Simulation summary

At the HISS level, a substitutional lead impurity at the indium site (Pb(In)) in InNi₂La (Pmma, #51) (1/8 substitution) shows a DOS near E_F (about ±0.4 eV) of 0.390 states/eV per atom. According to GGA-PBEsol, ordered InP₀.₂₅As₀.₅Sb₀.₂₅ (I-42m, #121) has a V/N of 28.9 Å^3/atom. According to HSE, a neutral cesium self-interstitial (Csᵢ) in Ag₃Cs₃P₂ (R-3m, #166) (32-atom supercell, elemental reference states) (remark: doubtful: it includes the strain energy of another functional's geometry) has a formation energy of 2.93 eV. According to TM, YVSe4 (I41/a) has a formation energy from the elements of -0.95 eV per atom. At the GGA-PBEsol level, Fe₃B₂ (P4/mbm, #127) shows a V/N of 8.4 Å^3/atom. At the HSE level, a substitutional zirconium impurity at the vanadium site (Zr(V)) (site 2 of 2) in V₂Ta₂SrO₁₁ (Cm, #8) (1/4 substitution) shows a substitution energy of 0.64 eV. According to r2SCAN+D3(BJ), neutral antisite tantalum on the molybdenum sublattice (Ta(Mo)) (site 2 of 2) in ordered TaMoS₃.₅Te₀.₅ (P3m1, #156) (calculated in a cell of 36 atoms) has a DOS near E_F (about ±0.4 eV) of 0.470 states/eV per atom. According to r2SCAN+SOC, a substitutional titanium impurity at the niobium site (Ti(Nb)) (site 2 of 2) in WNb₂TaP₄ (Pmm2, #25) (1/8 substitution) has a DOS near E_F (about ±0.4 eV) of 0.304 states/eV per atom. According to HSE, a neutral selenium vacancy (V(Se)) (5-fold site) in KRbSe₅ (Cm, #8) (calculated in a cell of 28 atoms) has a calculated width of the largest electronic gap close to E_F of 1.719 eV and a calculated highest occupied to lowest unoccupied eigenvalue gap of 1.719 eV. At the HSE level, the (100) surface of MnAl (Pmma) (14.9 Å film) shows a calculated E_gap of 0.00 eV. At the r²SCAN level, a substitutional barium impurity at the calcium site (Ba(Ca)) (next to 4 As and 6 Pt) in PtCaAs (Pmc2₁, #26) (1/8 substitution) shows a calculated highest occupied to lowest unoccupied eigenvalue gap of 0.000 eV. According to r²SCAN, a (100) slab of InAu₂Lu₂ (P4/mbm, #127) (3.9 Å thick) has a γ_surf of 1.28 J m-2. According to r2SCAN+SOC, a (10-10) slab of AuPdSb₂ (P-3m1, #164) (3.7 Å thick) has a DOS near E_F (about ±0.2 eV) of 0.215 states/eV per atom. According to SevenNet-0 (machine-learned potential), neutral oxygen in an interstitial position (Oᵢ) in Al₈IrHf₂ (P4/mmm, #123) (33-atom supercell, elemental reference states) has a formation energy of -2.48 eV. According to r²SCAN, a neutral titanium vacancy (Vac(Ti)) in MoV₂TiN₄ (P3m1, #156) (32-atom supercell, elemental reference states) has a formation energy of 2.82 eV. According to HSE, La₄Ca₂As₃N₂ (I4/mmm, #139) has a DOS near E_F (about ±0.4 eV) of 0.195 states/eV per atom.